DFT results

## MgPbSnSe3 (P3m1), (11-20) slab, 8.3 Å slab
r²SCAN results
EA: 3.35 eV

## Y3Sc2InN6 (C2/m)
r2SCAN+D3(BJ) results
remark: doubtful
electron effective mass: 0.34 m0

## D019 trinickel aluminide, neutral Ni vacancy defect, 24-atom supercell, Ni-rich conditions
r²SCAN results
E_f: 1.58 eV

## KRhSe2 (P-3m1), (10-10) surface, 9.9 Å film
HISS+SOC results
calculated band gap Eg: 1.56 eV